## BiSbSSe$_2$ [Cm]
r2SCAN+D3(BJ) results
V/N: 27 Å3/atom

## ZrPt$_3$S$_8$ [P-3m1]
rVV10 results
m$_h$* (harmonic average over directions): 0.924 m_e
Hill shear modulus: 24.14 GPa
VRH-averaged elastic modulus E: 61.36 GPa
C$_{11}$: 135.1 GPa
C$_{12}$: 44.79 GPa

## SrCd$_2$P$_2$ [P-3m1]
PBEsol on HSE06 bands with spin–orbit coupling results
electron mobility averaged over all directions at 300 K: 890.5 cm2/V·s
electron mobility in the ab plane at 300 K: 985.0 cm2/V·s
μ$_e$,∥c (300 K): 701.6 cm2/V·s
directionally averaged hole mobility at 300 K: 126.6 cm2/V·s
mobility of holes parallel to the basal plane at T = 300 K: 150.2 cm2/V·s
mobility of holes in the c direction at 300 K: 79.58 cm2/V·s

## CrAu$_2$ [P6$_3$/mmc]
PBEsol results
remark: not the ground state
total magnetic moment per atom: 1.3 μB per atom

## Ba$_3$MgO [Pm-3m]
HSE06 results
remark: doubtful: it includes the strain energy of another functional's geometry
ΔE$_f$: -1.0 eV/atom

## TaMoVCrC2 [P4mm]
HSEsol results
incompressibility: 310 GPa

## rhombohedral barium titanate [R3m], ε_[11-20] = +2.25%, uniaxial
Hartree-Fock results
calculated direct gap E$_g$,dir: 13.10 eV
measured: unstrained BaTiO3 (tetragonal, P4mm): smallest direct gap 3.05 eV (single crystal, 298 K, from k^2 extrapolation, optical absorption edge)

## ZrWB$_4$ [Immm]
PET-OMat-S (machine-learned potential) results
V/N: 9 Å3/atom

## YAlSi$_2$O$_7$ [C2]
r2SCAN results
V/N: 11 Å3/atom

## PbCd$_3$Se$_2$S$_2$ [C2]
PBEsol results
shortest Cd–neighbor distance in the first coordination shell: 2.511 angstrom
maximum first-shell bond length around cadmium: 2.676 angstrom

## TaNbMo$_2$P$_4$ [Amm2]
PBEsol results
lowest zone-center optical phonon frequency (negative if imaginary): 114.6 1/cm
λ$_{ep}$: 0.264
mean free path of electrons at 300 K: 8.470 nm

## In$_5$N$_4$P [R3m], ε_[0001] = -0.75%, uniaxial
HSE06 results
DOS near E$_F$ (about ±0.2 eV): 0.059 states/eV per atom
strain energy per atom: 0.571 meV/atom
longitudinal stress in uniaxial tension (+) or compression (−): -1.402 GPa